First-principles data

solution-phase equilibrium CN⁻ + [Fe(CN)(H₂O)₅]²⁺ ⇌ [Fe(CN)₂(H₂O)₄]⁺ + H₂O (solvent: water), ligand, in any protonation state: cyanide by r²SCAN-D4/SMD//B3LYP-D4 with 12 explicit outer waters (remark: the same calculation in ωB97M-V/SMD missed its lab check; the method's mean absolute error on like measurements is 2.9 log units; a structure keeps a stray imaginary mode) → lg K for complex formation at 25 °C 9.3
cyclo[C(CH)CCCHCH(O)] adsorbed on Ir(100) by r²SCAN+rVV10//rev-vdW-DF2 (remark: the same calculation in rev-vdW-DF2 missed its lab check) → ΔE_form with CH₄, H₂O and H₂ gases as the energy reference 8.00 eV
elementary step SiH₃Cl* → SiH₂Cl* + H* on the Si termination of CoSi₂(111) at 5.4 nm⁻² Co precoverage, supercell area of 1.12 nm² by rev-vdW-DF2 (remark: DFT didn't follow the whole path) → Si-H bond length in the transition state (breaking bond) 2.15 angstrom, magnitude of the imaginary vibrational wavenumber at the saddle point, slab kept rigid 100 cm-1, transition-state net Bader charge of the adsorbate -0.12 e, ΔZPE‡ (forward) -0.01 eV
isolated slab with 6 metal-atom layers built from bulk P21/c Hf₀.₅Zr₀.₅O₂ in the (-111) orientation, Hf and Zr in alternate planes, with 2 H2O taken up on each face, doped with 2 Y for Hf and 1 O vacancy per 44 Å² cell, dopants in the outermost cation layer at the face with the higher vacuum level before doping by LDA on r²SCAN+rVV10 geometries (remark: the same calculation in r2SCAN+rVV10 missed its lab check) → segregation energy relative to the middle of the film (negative = favorable) -0.875 eV per Y
single Ge atom adsorbed on monolayer WSe₂ by transition-state theory on r²SCAN+rVV10 (remark: this method missed its lab check on barriers) → hop frequency per pathway in the easiest direction at 25 °C 270000 s⁻¹, hop frequency per pathway in the easiest direction at 100 °C 5.1e+06 s⁻¹, hop frequency per pathway in the easiest direction at 250 °C 1.4e+08 s⁻¹, hop frequency per pathway in the easiest direction at 400 °C 9.3e+08 s⁻¹
gaseous IrH, name: iridium monohydride by G0W0@ωB97X-D3(BJ)//ωB97X-D3(BJ) (remark: not checked against measurements) → IE of occupied level 7, numbered from the top with degenerate levels merged 12.5 eV
clean GaAs(110), neutral Bi atom on As's site, 1.35 nm² cell by r²SCAN+rVV10 → avg. Bi-host bond length (top atomic layer) 2.70 angstrom, average bond distance ⟨r⟩ to the surrounding host atoms for Bi in the second atomic plane 2.66 angstrom, avg. Bi-host bond length (Bi in atomic layer 3) 2.65 angstrom, mean host–Bi bond length, layer 4 2.63 angstrom, mean Bi-host bond distance (Bi in the 6th atomic layer) 2.63 angstrom
β-Ga₂O₃ in C2/m, Be_Ga-Fe_Ga, charge 0, at a 6-fold site of Ga and a 4-fold site of Ga, C1 symmetry, local vibrational mode: the highest of 2 by RPBE at r²SCAN's lattice (remark: its lab check passed, but had no case like this) → vibrational frequency in the harmonic approximation 871 cm-1